Simulation summary

At the DFT-r2SCAN level, Al15 Fe1 Mg8 O32 [No. 166] shows a crystal density of 3.64 g cm⁻³, an energy above the convex hull of competing phases of 8 meV/atom and a cohesive energy of 6.09 eV atom⁻¹.

According to DFT-r2SCAN, Ir1 Mo1 Ti3 [No. 107] has a crystal density of 9.26 g cm⁻³, an energy above the convex hull of competing phases of 84 meV/atom, a cohesive energy of 5.84 eV atom⁻¹ and an electronic density of states at the Fermi level N(E_F) of 1.09 per eV per atom.

According to r²SCAN+rVV10, Au1 La5 Te4 [No. 87] has a crystal density of 7.03 g cm⁻³, an energy above the convex hull of competing phases of 7 meV/atom, a cohesive energy of 5.11 eV atom⁻¹ and an electronic density of states at the Fermi level N(E_F) of 0.41 per eV per atom.

According to DFT-r2SCAN, alpha-MgCl2 [R-3m] (no spin) has a crystal density of 2.26 g cm⁻³ and a cohesive energy of 3.60 eV atom⁻¹. Measurements on MgCl2 (R-3m) find a density of 2.33 g/cm³ (298 K) and a cohesive energy of 1032.4 kJ/mol (298.15 K, atomisation enthalpy at 298 K).

According to r²SCAN+rVV10, Ca1 Ge2 O5 [No. 2] has a crystal density of 4.90 g cm⁻³, an energy above the convex hull of competing phases of 7 meV/atom and a cohesive energy of 5.42 eV atom⁻¹. In experiments on Ca1 Ge2 O5 (phase not stated), the density is 4.86 g/cm³.

At the r²SCAN+rVV10 level, La2Cu2Al [Immm] shows a crystal density of 6.49 g cm⁻³, an energy above the convex hull of competing phases of 8 meV/atom, a cohesive energy of 4.38 eV atom⁻¹ and an electronic density of states at the Fermi level N(E_F) of 0.97 per eV per atom.

According to DFT-r2SCAN, BaSr2GaO4F [I4/mcm] has a crystal density of 5.67 g cm⁻³, an energy above the convex hull of competing phases of -45 meV/atom and a cohesive energy of 5.33 eV atom⁻¹.

According to r²SCAN+rVV10, Au1 In2 Pd1 [No. 164] has a crystal density of 10.58 g cm⁻³, an energy above the convex hull of competing phases of 29 meV/atom, a cohesive energy of 3.78 eV atom⁻¹ and an electronic density of states at the Fermi level N(E_F) of 0.39 per eV per atom.